Computed values

[HSE] Bi2O2Se (C2/c), (001) surface, 8.6 Å film: electron affinity = 3.6 eV
[N12] AgCuAl2Te4 (I-42m), (100) surface, 15.2 Å film: electron affinity = 4.2 eV
[r²SCAN] BZrN2Cl (I-4m2), (100) slab, 7.8 Å thin film: electron affinity = 3.9 eV
[HISS] LiAgC2 (P-6m2), (11-20) surface, 7.5 Å film: electron affinity = 5.4 eV
[r²SCAN+D3(BJ)-ATM] β-AlAgO2, (100) slab, 13.4 Å thin film: electron affinity = 4.6 eV
[HISS] AlB5N6 (C2), (100) slab, 7.9 Å thin film: electron affinity = 4.0 eV
[HSE] SnAu2BaS4 (I222), (010) slab, 7.7 Å thin film: electron affinity = 3.8 eV
[r²SCAN] In3Ga2P5 (C2), (100) surface, 9.0 Å film: electron affinity = 3.4 eV